DFT results

According to PBE+U, CoZnOSe (P3m1, #156) has a density of states within about 0.2 eV of the Fermi energy of 0.178 states/eV per atom, a mean Fermi velocity ⟨vF⟩ of 2.019 10⁵ m/s, a spin polarization near EF of -44.09 % and a largest local magnetic moment (spin contribution) of 2.576 μB.
According to MACE-MPA-0 (machine-learned potential), BeSiCO (I212121) has an average volume per atom of 9.3 A^3/atom.